First-principles data

We ran RPBE on rescaled r2SCAN geometries on Br in an interstitial position in cubic Al$_2$Pt [#225] (ground-state site, kick-out geometry with Br on the Pt site, Br neighbors: 8 Al and 1 Pt, matrix Pt shifted off-lattice, Br source gas: Br$_2$) (remark: not checked against measurements; the lowest interstitial has a host atom off its site, which may take a high barrier to reach; in the undisturbed crystal it would dissolve less, bind to vacancies much more strongly and perhaps move faster) and found that its solution energy without ZPE correction is 1.47 eV and its E$_{sol}$ incl. r2SCAN ZPE is 1.48 eV.